CN adsorbed on Al/Ni-terminated NiAl(110) precovered with 6.4 CN per nm², slab cell with a surface area of 0.94 nm² | rev-vdW-DF2 (remark: the layer rearranges into a higher form than its reference, and a lower one may exist) | net Bader charge on the adsorbate: -1.27 e | work function change on adsorption: 0.65 eV | highest harmonic wavenumber of the adsorbate: 1717 cm-1
Al/Co-terminated CoAl(110) with adsorbed CH₃CH(CH₂)NC(CH₃)NCH(CH₃)CH₃ | r2SCAN+rVV10//rev-vdW-DF2 (remark: the same calculation in rev-vdW-DF2 missed its lab check; the slab's lower magnetic state isn't used) | formation energy (against CH4(g), NH3(g) and H2(g)): 5.73 eV
isolated neutral Ca–Tc diatomic system, zero of energy at infinitely separated atoms, lowest electronic state obtained | scalar-relativistic CCSD(T) (remark: not checked against measurements) | interaction energy (0.7 Å apart): 522.9 eV | interaction energy (0.8 Å apart): 308.9 eV | interaction energy (0.9 Å apart): 185.6 eV | interaction energy (1 Å apart): 115.4 eV | interaction energy (1.1 Å apart): 73.43 eV | interaction energy (1.2 Å apart): 47.21 eV
MgF2(110), reaction Mg* + 2 F* + 2 H2(g) → Mg vacancy + MgH2(g) + 2 HF(g) at a top Mg atom (originally bonded to 5 F), 1.58 nm² cell | HSE06-D3(BJ)//r2SCAN+rVV10 (remark: r2SCAN+rVV10 missed its lab check on which materials etch) | overall reaction energy per atom removed: 9.11 eV
added W atom in a-W₂N, initially placed in the largest voids and relaxed, averaged over sites | PBEsol on r2SCAN geometries (remark: the same calculation in r2SCAN missed its lab check; a learned potential made the glass; the glass settled further at some sites; single hops understate the barrier to diffusion) | barrier of the easiest single hop: 1.58 eV | solution energy at the easiest hop's saddle (against bulk W): 1.86 eV
wurtzite GaN with Er on 4.17% of the cation sites, stress-free, one quasi-random Ga46Er2N48 cell, lowest unconstrained path found for polarization reversal in 48 formula units | GGA-PBEsol (remark: not checked against measurements) | switching barrier: 106.1 meV per formula unit
slab model of the orthorhombic Pca21 HfO₂ (001) surface (free-standing, 6 cation layers), polar c direction, ε∥ = -1.5% (biaxial), both faces bare, their signs taken from the polarization as cut | one-shot HSE06 on r2SCAN+rVV10 orbitals and geometries (remark: not checked against measurements) | energy of the equally strained crystal that it was cut from relative to the bulk monoclinic (P21/c) phase without strain: 98.1 meV per cation
monoclinic Ga₂O₃, diffusion of interstitial S, path: the lowest for long-range travel along one line, charge +2 | r²SCAN (remark: a rival form or path lies close; not checked against measurements) | lowest principal value of the saddle's elastic dipole less the ground state's orientation average (positive if it expands the crystal): -14.3 eV | middle principal value of the saddle's elastic dipole less the ground state's orientation average (positive if it expands the crystal): -1.3 eV | highest principal value of the saddle's elastic dipole less the ground state's orientation average (positive if it expands the crystal): 3.8 eV